DFT results

Ru(0001), with a quarter layer of O in hcp hollows (2×2), C atom (bonded to 3 H and C; 5.5 Å above the adsorbate-free surface's top heavy atom; one of 3 alike) of intact adsorbed Si(OEt)4, coverage 0.99 per nm² by r²SCAN ΔSCF on r²SCAN+rVV10 geometries (remark: not checked against measurements; the hole is probably overscreened in this small cell; a charge-transfer final state, so the main line may lie higher) => core-level C 1s binding-energy shift (relative to C bonded to 3 H and C in gaseous Si(OEt)4, after adding the adsorbate-free surface's work function) 1.16 eV, final-state (screening) part of the C 1s shift (relative to C bonded to 3 H and C in gaseous Si(OEt)4, after adding the adsorbate-free surface's work function) -0.60 eV
α-cristobalite SiO₂(101) slab with single (Q3) silanols at a coverage of 4.9 nm⁻², C atom (in C3H7Cl2Si; bonded to 2 H, C and Si) of the adsorbed product of the step O-H* + Si(nPr)Cl3 → O-Si(nPr)Cl2* + HCl, adsorbed at an areal density of 0.61/nm² by r²SCAN ΔSCF on r²SCAN+rVV10 geometries (remark: not checked against measurements; the product may have lower forms) => core-level C 1s binding-energy shift (relative to C bonded to 2 H, C and Si in gaseous Si(nPr)Cl3) -0.43 eV, initial-state part of the C 1s shift (relative to C bonded to 2 H, C and Si in gaseous Si(nPr)Cl3) 0.12 eV, final-state (screening) part of the C 1s shift (relative to C bonded to 2 H, C and Si in gaseous Si(nPr)Cl3) -0.55 eV
pristine α-Al₂O₃(0001), C atom (bonded to 2 H, N and C; one of 4 alike) of intact adsorbed SiH2(NEt2)2, adsorbed at an areal density of 0.73/nm² by HSE06 ΔSCF on r²SCAN+rVV10 geometries (remark: not checked against measurements; partly dissociated, with a bond stretched by over 18%) => core-level C 1s binding-energy shift (relative to C bonded to 2 H, N and C in gaseous SiH2(NEt2)2) -0.58 eV
bare monoclinic HfO2(-111), C atom (bonded to H, 2 C and Hf; one of 5 alike) of intact adsorbed HfCp(NMe2)3, coverage 0.76 per nm² by r²SCAN ΔSCF on r²SCAN+rVV10 geometries (remark: not checked against measurements) => ΔE_B(C 1s) vs. C bonded to H, 2 C and Hf in HfCp(NMe2)3(g) -0.20 eV, initial-state part of the C 1s shift (relative to C bonded to H, 2 C and Hf in gaseous HfCp(NMe2)3) 0.71 eV, final-state (screening) part of the C 1s shift (relative to C bonded to H, 2 C and Hf in gaseous HfCp(NMe2)3) -0.91 eV
amorphous Si₃N₄ with NH₂ and NH surface densities of 4.3 and 4.3 nm⁻², respectively, C atom (in C7H6O; bonded to H, O and C, and to N of the surface) of reacted benzaldehyde (inserted into a surface Si-N bond), adsorbed at an areal density of 0.86/nm² by PBEsol ΔSCF on r²SCAN+rVV10 geometries (remark: not checked against measurements; one small patch, and a learned potential made the glass; the surface is metastable, as it has a lower form; other products may be lower) => core-level C 1s binding-energy shift (relative to C bonded to H, O and C in gaseous benzaldehyde) -1.14 eV
Ir(111) surface with a 1/4 ML (2×2) oxygen overlayer in fcc hollow sites, C atom (bonded to H and 2 C, and to Ir of the surface; C-C 1.42 to 1.47 Å, C-surface Ir 2.30 Å; one of 2 alike) of intact adsorbed benzene, adsorbed at an areal density of 0.98/nm² by RPBE ΔSCF on r²SCAN+rVV10 geometries (remark: not checked against measurements; a bond of the surface opens) => core-level C 1s binding-energy shift (relative to C bonded to H and 2 C in gaseous C6H6, after adding the adsorbate-free surface's work function) -0.46 eV
clean Mo(110) surface, C atom (in C4H10Ga; bonded to 2 H, C and Ga) of reacted GaEt3 (split into C4H10Ga (on Mo) and C2H5 (on Mo)), adsorbed at an areal density of 0.89/nm² by r²SCAN ΔSCF on r²SCAN+rVV10 geometries (remark: not checked against measurements; other products may be lower) => core-level C 1s binding-energy shift (relative to C bonded to 2 H, C and Ga in gaseous GaEt3, after adding the adsorbate-free surface's work function) -1.15 eV, initial-state part of the C 1s shift (relative to C bonded to 2 H, C and Ga in gaseous GaEt3, after adding the adsorbate-free surface's work function) 1.00 eV, final-state (screening) part of the C 1s shift (relative to C bonded to 2 H, C and Ga in gaseous GaEt3, after adding the adsorbate-free surface's work function) -2.15 eV
Si(111) with a full monolayer of Cl, one bound to each top Si atom, C atom (in C2H6In; bonded to 3 H and In; one of 2 alike) of reacted InMe3 (split into C2H6ClIn (with Cl from the slab, with no bond to the surface) and CH3 (on Si)), adsorbed at an areal density of 0.87/nm² by r²SCAN ΔSCF on r²SCAN+rVV10 geometries (remark: not checked against measurements; other products may be lower) => C 1s CLS (ref.: C bonded to 3 H and In in InMe3 gas) -0.55 eV, initial-state part of the C 1s shift (relative to C bonded to 3 H and In in gaseous InMe3) 0.65 eV, final-state (screening) part of the C 1s shift (relative to C bonded to 3 H and In in gaseous InMe3) -1.20 eV